Simulation summary

r²SCAN+rVV10 run on polar o-phase (Pca21) ZrO₂ (001) film with 4 layers of metal ions and vacuum on both sides, c as the polar axis, 1×2 slab, 1 O²⁻ removed from the negative side and placed on the positive side in each 53 Å² cell (remark: not checked against measurements; it may have no barrier to the lower form; only metastable) finished: mid-film polar off-centering as a proportion of bulk, measured along the bulk off-centering direction = 116 %, magnitude of the in-plane cation–anion polar displacement at the film center = 0.022 Å, polar cation shift u⊥ w.r.t. anions (film center, toward the + face) = 0.336 Å
r²SCAN+rVV10 run on polar o-phase (Pca21) Hf₀.₅Zr₀.₅O₂ (111) film with 6 layers of metal ions and vacuum on both sides, polar axis: c, ordering: alternate Hf and Zr planes, adsorbates per 45 Å²: 1 OH⁻ on positive face, 1 H⁺ on negative face (remark: not checked against measurements) finished: mid-film polar off-centering as a proportion of bulk, measured along the bulk off-centering direction = 104 %, magnitude of the in-plane cation–anion polar displacement at the film center = 0.242 Å, polar cation shift u⊥ w.r.t. anions (film center, toward the + face) = 0.177 Å
r²SCAN+rVV10 run on polar o-phase (Pca21) HfO₂ (011) film with 12 layers of metal ions and vacuum on both sides, polar c axis, OH⁻ groups added to the positive face and H⁺ ions to the negative face, 1 of each per 37 Å² surface cell (remark: not checked against measurements) finished: mid-film polar off-centering as a proportion of bulk, measured along the bulk off-centering direction = 104 %, magnitude of the in-plane cation–anion polar displacement at the film center = 0.205 Å, polar cation shift u⊥ w.r.t. anions (film center, toward the + face) = 0.219 Å